Simulation summary

According to HISS, the (110) surface of thortveitite-type Ca2As2O7 (C2/m) (11.1 Å film) (remark: doubtful: the cells may differ in a second way, such as a distortion that only some of them made, so their differences needn't come from the stated change) has a calculated E<sub>gap</sub> of 6.69 eV.

According to HSE, Nb<sub>3</sub>C<sub>2</sub> (C2/m) has a calculated E<sub>gap</sub> of 0.00 eV.

At the r2SCAN+D3(BJ) level, the (110) surface of Ca<sub>3</sub>Mg<sub>4</sub>Sc (P4/mmm) (8.0 Å film) shows a calculated E<sub>gap</sub> of 0.00 eV.

At the r2SCAN+SOC level, the (110) surface of Y<sub>4</sub>RuPt<sub>3</sub> (P4/mmm) (9.7 Å film) shows a calculated E<sub>gap</sub> of 0.00 eV.

At the HSE level, the (010) surface of strontium iodide (SrI<sub>2</sub>) (Pbca) (7.6 Å film) shows a calculated E<sub>gap</sub> of 4.64 eV.

At the HSE level, the (100) surface of FrLiMgTe<sub>2</sub> (I-4m2) (11.5 Å film) (remark: doubtful: the cells may differ in a second way, such as a distortion that only some of them made, so their differences needn't come from the stated change) shows a calculated E<sub>gap</sub> of 2.24 eV.

At the HSE level, the (110) surface of RhNi4 (I4/m) (11.9 Å film) shows a calculated E<sub>gap</sub> of 0.00 eV.

According to HSE, a thin film exposing the (10-10) face of YbZnPb (about 8 Å thick, with Li for the outermost Zn) has a calculated E<sub>gap</sub> of 0.00 eV.

According to HSE, the (001) surface of MoRu<sub>6</sub> (C2/m) (11.9 Å film) has a calculated E<sub>gap</sub> of 0.00 eV.

At the GGA-PBEsol level, the (11-20) surface of CsSrBiBr6 (P312) (3.8 Å film) shows a calculated E<sub>gap</sub> of 2.42 eV.

According to N12, In<sub>2</sub>Al (Fddd) has a calculated E<sub>gap</sub> of 0.00 eV.

According to DFT-LDA, the (010) surface of SnGe4C (Cm) (5.7 Å film) has a calculated E<sub>gap</sub> of 0.00 eV.